DFT results

| Compound | Symmetry | System | Method | Remark | Result |
|---|---|---|---|---|---|
| ZnPt3O6 | Cmmm, #65 | - | HSE06 | - | calculated band gap 1.2 eV |
| VReFeSi | F-43m, #216 | - | r2SCAN | - | bulk modulus 285 GPa |
| SrBi2O4 | I4/mmm, #139 | - | r2SCAN | - | bulk modulus 38 GPa |
| K4PtO5 | C2 | - | r2SCAN | - | shear modulus 16 GPa; Young's modulus 41 GPa |
| Ca6ZrO8 | Fm-3m | interstitial Cu | the study of a defect (r²SCAN, against HSE06's band edges) | - | defect's formation energy in mid-gap, under the growth that favours it 1.30 eV; mid-gap cost of interstitial Cu from its element 1.30 eV |
| AlP6N11 | C2/m | - | r²SCAN+rVV10 | - | volume 10 Å³ per atom |
| K3SnBS5 | P2_1/m, #11 | - | r²SCAN+rVV10 | - | formation energy -1.0 eV per atom |
| CdZnO2 | Pna2_1, #33 | (110) surface | r2SCAN | - | surface energy 1.0 J/m² |
| Y6Mg23H | Fm-3m, #225 | - | r2SCAN | - | volume 24 Å³ per atom |
| PbGa3Te4 | C2/m, #12 | - | r²SCAN+rVV10 | - | mean surface energy of the equilibrium shape 0.25 J/m²; share of the equilibrium shape on its main form of face 31 %; flatness of the equilibrium shape 1.66; elongation of the equilibrium shape 2.31; sphericity of the equilibrium shape 0.78; formation energy of a 5 nm particle -0.320 eV per atom |
| GdLuScH3O3 | Imm2 | - | HSE06 | - | calculated band gap 4.3 eV |
| Ag2Ga2Te3Se | C2, #5 | (101) surface | the study of adsorption in HSE06 (starting from r²SCAN+rVV10's structures) | - | adsorption energy of CO by HSE06 -0.17 eV |
| Ta3Ru8Al3Sn2 | Pm-3m, #221 | - | r²SCAN+rVV10 | - | net magnetic moment 0.0 μB per atom |
| Ca2Ni3 | P-3m1, #164 | - | r²SCAN+rVV10 | the magnetic order is undecided | net magnetic moment 0.1 μB per atom |
| Pb3Ga4O6(AsO4)2 | P321, #150 | - | HSE06 | - | formation energy -1.6 eV per atom |
| ScMg2 | P-3m1, #164 | compare: mixture | PBEsol | - | band gap in PBEsol 0.00 eV |
| NaMgScGe2Se6 | P312 | - | r²SCAN+rVV10 | - | density 4.24 g/cm³; energy above competing phases 16 meV/atom; cohesive energy 3.92 eV/atom |
| PbO | Aem2 | - | G0W0@r²SCAN (with r²SCAN's spin-orbit coupling added) | - | calculated least direct gap by G0W0 with spin-orbit coupling 3.08 eV; calculated excess of the least direct gap over the band gap by G0W0 with spin-orbit coupling 0.29 eV |
| Hf2Zr5B4N4 | R-3m, #166 | (01-18) surface | r2SCAN | - | work function 3.5 eV |
| Cr3Si-type Mo3Al | - | (310) surface | PBEsol | - | work function 4.4 eV |
| SrZn15S16 | Pmn2_1, #31 | - | r²SCANh | - | density 4.03 g/cm³; energy above competing phases 37 meV/atom |
| PbZnO2 | P3_121, #152 | - | r2SCAN | - | shear modulus 27 GPa; Young's modulus 71 GPa |
| CsLuO2 | R-3m, #166 | (10-14) surface | r²SCAN+rVV10 | - | surface energy 0.6 J/m² |
| Y2CuAl3 | P6_3/mmc, #194 | - | r2SCAN | - | density 4.64 g/cm³; energy above competing phases 33 meV/atom; cohesive energy 4.32 eV/atom; states at Fermi level 0.50 per eV per atom |
| SrCa3SiTe2 | C2 | - | r²SCAN+rVV10 | - | calculated band gap 1.3 eV |
| GaOF | Pmmn, #59 | (001) surface | r²SCAN+rVV10 | - | semilocal ionisation energy 8.36 eV; semilocal electron affinity 4.77 eV |
| CuMg2AlTe4 | Pc, #7 | (010) surface | r²SCAN+rVV10 | - | surface energy 0.4 J/m² |
| In3O4 | Fd-3m, #227 | - | PBEsol | - | net magnetic moment 0.0 μB per atom |
| Pb3BiIr4O14 | C2/m, #12 | - | r2SCAN | - | density 10.92 g/cm³; energy above competing phases 33 meV/atom; cohesive energy 4.66 eV/atom; states at Fermi level 0.39 per eV per atom |
| double perovskite Ba2YNbO6 | - | - | PBEsol | - | net magnetic moment 0.0 μB per atom |
| Ta4Rh9Pt7 | Pm, #6 | - | r2SCAN | - | bulk modulus 274 GPa |
| Sc12Co6Pb | Im-3, #204 | - | r2SCAN | - | bulk modulus 77 GPa |